Q: What does SevenNet-l3i5+D3(BJ) (machine-learned potential) give for C4F6 in R-3m, #166 ((0001) in-plane biaxial strain of +2%)?
A: The lowest zone-centre optic mode frequency (negative when imaginary) is -41.48 cm⁻¹.

Q: What does DFT-r2SCAN give for MoZn in I4/mmm (+2% biaxial strain in the (100) plane)?
A: The mean atomic volume is 15.2 Å³ per atom.

Q: What does DFT-PBEsol give for ordered Ta0.5Nb0.5N in P3m1, #156?
A: The formation energy from the elements is -0.89 eV per atom.

Q: What does r²SCAN+D3(BJ) give for CsAuC2 in P42/mmc, #131?
A: The mean atomic volume is 29.1 Å³ per atom.

Task: estimate the HSEsol result for SrAg2Pb2 in P4/nmm, #129 (lattice fixed to that of SrAg2Sn2) (remark: doubtful).
Answer: density of states within about 0.2 eV of the Fermi energy 0.432 states/eV per atom

Task: estimate the DFT-HSE06 result for SrRu2Pb2 in I4/mmm, #139 (lattice fixed to that of SrRu2Ge2).
Answer: density of states within about 0.2 eV of the Fermi energy 0.319 states/eV per atom

Q: What does DFT (LDA) give for ScCo2 in Fd-3m?
A: The magnetic moment is 0.00 μ_B/atom.

Task: estimate the RPA@PBEsol result for TiCo3B2 in P6/mmm (remark: doubtful: it includes the strain energy of another functional's geometry).
Answer: formation energy from the elements -0.36 eV per atom

Task: estimate the r²SCAN+D3(BJ) result for Sn2VSSe5 in P3m1, #156 (remark: doubtful: the average over energy may be far from the value at the Fermi level itself, and can even change the other way).
Answer: density of states within about 0.2 eV of the Fermi energy 0.293 states/eV per atom

Task: estimate the DFT-r2SCAN result for ordered TiIn0.5Al0.5 in P4/mmm, #123.
Answer: theoretical energy band gap 0.00 eV

Task: estimate the r²SCAN+D3(BJ) result for Sb3AsS6 in P21/m, #11.
Answer: effective mass of electrons 0.29 m₀

Task: estimate the DFT-HSE06 result for Sb2Au2Sn in P3m1, #156.
Answer: density of states within about 0.2 eV of the Fermi energy 0.394 states/eV per atom